DFT-HSE06 gives C on O's site next to Sn on Si's site in alpha-quartz SiO2 (P3221) (charge +1, spin 1/2, about C1 symmetry, nucleus: Si with 4 O at 1.59 to 1.70 Å, 2.93 Å from the atom with the most spin) (remark: this charge is never the stable one; the isotropic part lacks core polarization) a ²⁹Si a_iso of -23.2 MHz and an axial component b of the ²⁹Si hyperfine tensor (A∥ = a + 2b) of -2.00 MHz.

PBEsol on HSE06 geometries predicts that a tin-vacancy complex in Si-I (charge +1, spin 1/2, about C2h symmetry, nucleus: Si with 3 Si at 2.35 to 2.39 Å and 1 Sn at 2.87 Å, with the most spin, mean of 2 alike) (remark: sensitive to the k-mesh; the isotropic part lacks core polarization) has a ²⁹Si a_iso of -113 MHz and an axial component b of the ²⁹Si hyperfine tensor (A∥ = a + 2b) of -16.0 MHz.

r2SCAN on HSE06 geometries predicts that the carbon self-interstitial in 4H-SiC (4H polytype, charge -1, spin 1/2, about Cs symmetry, nucleus: Si with 4 C at 1.78 to 1.90 Å, 2.53 Å from the atom with the most spin, mean of 2 alike) (remark: the isotropic part lacks core polarization) has a ²⁹Si a_iso of -108 MHz and an axial component b of the ²⁹Si hyperfine tensor (A∥ = a + 2b) of -7.14 MHz.

DFT-HSE06 predicts that carbon at the nitrogen position adjacent to phosphorus at the silicon position in β-Si3N4 (charge -1, spin 1/2, on the N site with 3 Si at a mean 1.74 Å, about Cs symmetry, nucleus: Si with 4 N at 1.74 to 1.77 Å, 3.02 Å from the atom with the most spin) (remark: this charge is never the stable one; the isotropic part lacks core polarization) has a ²⁹Si a_iso of -29.9 MHz and an axial component b of the ²⁹Si hyperfine tensor (A∥ = a + 2b) of -1.31 MHz.

DFT-HSE06 predicts that P on Si's site in Si2N2O (Cmc21) (charge -2, spin 1/2, about C1 symmetry, nucleus: Si with 1 O at 1.62 Å and 3 N at 1.71 to 1.72 Å, 2.73 Å from the atom with the most spin) (remark: this charge is never the stable one; the isotropic part lacks core polarization) has a ²⁹Si a_iso of -23.5 MHz and an axial component b of the ²⁹Si hyperfine tensor (A∥ = a + 2b) of -1.74 MHz.